Within r²SCAN+rVV10, a surface O atom (bonded to 2 Hf, and to C of the adsorbate; accepting an H bond from O; 1.8 Å below the adsorbate-free surface's top heavy atom) beside intact adsorbed hexafluoroacetylacetone (enol) on amorphous HfO2 surface with OH at an areal density of 6.7 nm⁻² (θ = 0.84 nm⁻²) (remark: one small patch, and a learned potential made the glass; at best metastable, as a reacted form is lower; a bond of the surface opens) is found to have a distance from O to its nearest bonded Hf neighbour of 2.21 Å, a longest O–Hf bond of 2.37 Å, an O–C bond length to the adsorbate of 1.39 Å and a H-to-acceptor distance in the hydrogen bond received from oxygen of 2.04 Å.